* CH₃CH₂I adsorbed on Ir(111) already carrying 4.8 I adatoms per square nanometre, 1.03 nm² cell: rev-vdW-DF2 shortest bond from adsorbate I to surface Ir 2.71 Å, longest C-H bond length within the adsorbate 1.10 Å, C-C bond length within the adsorbate 1.51 Å, C-I bond length within the adsorbate 2.20 Å